DFT results

Within PET-OMat-S (machine-learned potential), Rh4Ti2SiGe (space group Cmmm) (+0.75% biaxial strain parallel to (001)) (remark: without LO-TO splitting) is found to have a highest phonon wavenumber at q = 0 (without LO–TO splitting) of 321 1/cm.